gas-phase reaction MnCp(CO)2(PF3) → MnCp(CO)2 + PF3
functional: r2SCAN-D4//PBE0-D3(BJ)
remark: this method missed its lab check; a ground state's spin is unsure
DH_298 (bond dissociation enthalpy): 220.4 kJ/mol

gas-phase reaction CoCp(CO)(SMe2) → CoCp(SMe2) + CO
functional: ωB97M(2)//PBE0-D3(BJ)
remark: this method missed its lab check; far from the other functionals; a ground state's spin is unsure
DH_298 (bond dissociation enthalpy): 293.2 kJ/mol

gas-phase reaction W(SiMe3)F5 → WF5 + SiMe3
functional: r2SCAN-D4//PBE0-D3(BJ)
remark: not checked against measurements
DH_298 (bond dissociation enthalpy): 196.3 kJ/mol

gas-phase reaction BMe3(NMe3) → BMe3 + NMe3
functional: ωB97M-V//PBE0-D3(BJ)
remark: this method missed its lab check
DH_298 (bond dissociation enthalpy): 70.2 kJ/mol
Gibbs free energy of reaction at 298 K and 1 bar: 9 kJ/mol
Gibbs free energy of reaction at 500 K and 1 bar: -30 kJ/mol
Gibbs free energy of reaction at 700 K and 1 bar: -67 kJ/mol

gas-phase reaction SnCl4(thf) → SnCl4 + THF, thf: tetrahydrofuran
functional: r2SCAN-D4//PBE0-D3(BJ)
remark: not checked against measurements
DH_298 (bond dissociation enthalpy): 51.7 kJ/mol

gas-phase reaction GaMe2Cl → GaMeCl + Me
functional: ωB97M(2)//PBE0-D3(BJ)
remark: not checked against measurements
DH_298 (bond dissociation enthalpy): 319.0 kJ/mol

gas-phase reaction Hf(NH2)3(NMe2) → Hf(NH2)2(NMe2) + NH2
functional: ωB97M-V//PBE0-D3(BJ)
remark: not checked against measurements; a structure keeps a stray imaginary mode
DH_298 (bond dissociation enthalpy): 444.0 kJ/mol
Gibbs free energy of reaction at 298 K and 1 bar: 397 kJ/mol
Gibbs free energy of reaction at 500 K and 1 bar: 365 kJ/mol
Gibbs free energy of reaction at 700 K and 1 bar: 335 kJ/mol

gas-phase reaction NbF4(OtBu) → NbF4 + OtBu
functional: PBE0-D3(BJ)
remark: not checked against measurements
DH_298 (bond dissociation enthalpy): 383.6 kJ/mol
molar reaction entropy Δ_rS_m at 298 K and 1 bar: 178 J/(mol K)

gas-phase reaction Al(OMe)3 → Al(OMe)2 + OMe
functional: ωB97M-V//PBE0-D3(BJ)
remark: not checked against measurements
DH_298 (bond dissociation enthalpy): 478.5 kJ/mol
Gibbs free energy of reaction at 298 K and 1 bar: 425 kJ/mol
Gibbs free energy of reaction at 500 K and 1 bar: 387 kJ/mol
Gibbs free energy of reaction at 700 K and 1 bar: 349 kJ/mol

gas-phase reaction AsH2(NiPr2) → AsH2 + NiPr2
functional: ωB97M-V//PBE0-D3(BJ)
remark: not checked against measurements
DH_298 (bond dissociation enthalpy): 211.2 kJ/mol
Gibbs free energy of reaction at 298 K and 1 bar: 158 kJ/mol
Gibbs free energy of reaction at 500 K and 1 bar: 122 kJ/mol
Gibbs free energy of reaction at 700 K and 1 bar: 86 kJ/mol

gas-phase reaction Ti(NMe2)4 → Ti(NMe2)3 + NMe2
functional: ωB97M-V//PBE0-D3(BJ)
remark: not checked against measurements; unsure, as CCSD(T) disagrees
DH_298 (bond dissociation enthalpy): 316.8 kJ/mol
Gibbs free energy of reaction at 298 K and 1 bar: 260 kJ/mol
Gibbs free energy of reaction at 500 K and 1 bar: 221 kJ/mol
Gibbs free energy of reaction at 700 K and 1 bar: 182 kJ/mol

gas-phase reaction WCl5(NEtMe) → WCl5 + NEtMe
functional: ωB97M(2)//PBE0-D3(BJ)
remark: not checked against measurements; spin-orbit coupling is treated only roughly
DH_298 (bond dissociation enthalpy): 225.2 kJ/mol

gas-phase reaction WCl5(OH2) → WCl5 + H2O
functional: ωB97M-V//PBE0-D3(BJ)
remark: this method missed its lab check; spin-orbit coupling is treated only roughly
DH_298 (bond dissociation enthalpy): 61.9 kJ/mol
Gibbs free energy of reaction at 298 K and 1 bar: 26 kJ/mol
Gibbs free energy of reaction at 500 K and 1 bar: 1 kJ/mol
Gibbs free energy of reaction at 700 K and 1 bar: -23 kJ/mol

the gas-phase reaction Y(EtCp)3 → Y(EtCp)2 + EtCp
functional: r2SCAN-D4//PBE0-D3(BJ)
remark: not checked against measurements
DH_298 (bond dissociation enthalpy): 371.6 kJ/mol

gas-phase reaction Sr(dmap)2 → Sr(dmap) + dmap, dmap: 1-dimethylamino-2-propoxo
functional: ωB97M-V//PBE0-D3(BJ)
remark: not checked against measurements
DH_298 (bond dissociation enthalpy): 441.9 kJ/mol
Gibbs free energy of reaction at 298 K and 1 bar: 377 kJ/mol
Gibbs free energy of reaction at 500 K and 1 bar: 330 kJ/mol
Gibbs free energy of reaction at 700 K and 1 bar: 283 kJ/mol

gas-phase reaction NbCl5(NH3) → NbCl5 + NH3
functional: ωB97M(2)//PBE0-D3(BJ)
remark: not checked against measurements
DH_298 (bond dissociation enthalpy): 108.9 kJ/mol

gas-phase reaction HfF4(CO) → HfF4 + CO
functional: ωB97M(2)//PBE0-D3(BJ)
remark: not checked against measurements
DH_298 (bond dissociation enthalpy): 30.3 kJ/mol

gas-phase reaction GeCl(NH2)3 → Ge(NH2)3 + Cl
functional: CCSD(T)//PBE0-D3(BJ)
DH_298 (bond dissociation enthalpy): 413.6 kJ/mol

gas-phase reaction Fe(hfac)2 → Fe(hfac) + hfac, hfac: hexafluoroacetylacetonato
functional: r2SCAN-D4//PBE0-D3(BJ)
remark: not checked against measurements; a ground state's spin is unsure
DH_298 (bond dissociation enthalpy): 513.9 kJ/mol

gas-phase reaction SnF4(PH3) → SnF4 + PH3
functional: ωB97M(2)//PBE0-D3(BJ)
remark: not checked against measurements
DH_298 (bond dissociation enthalpy): 52.1 kJ/mol

gas-phase reaction GaH3(NMe3) → GaH3 + NMe3
functional: r2SCAN-D4//PBE0-D3(BJ)
remark: this method missed its lab check
DH_298 (bond dissociation enthalpy): 109.5 kJ/mol

gas-phase reaction BMe3(NH3) → BMe3 + NH3
functional: r2SCAN-D4//PBE0-D3(BJ)
remark: this method missed its lab check
DH_298 (bond dissociation enthalpy): 56.7 kJ/mol

the gas-phase reaction SiH3(NEtMe) → SiH3 + NEtMe
functional: PBE0-D3(BJ)
remark: not checked against measurements
DH_298 (bond dissociation enthalpy): 351.4 kJ/mol
molar reaction entropy Δ_rS_m at 298 K and 1 bar: 170 J/(mol K)

gas-phase reaction SnF3Cl → SnF3 + Cl
functional: ωB97M(2)//PBE0-D3(BJ)
DH_298 (bond dissociation enthalpy): 350.7 kJ/mol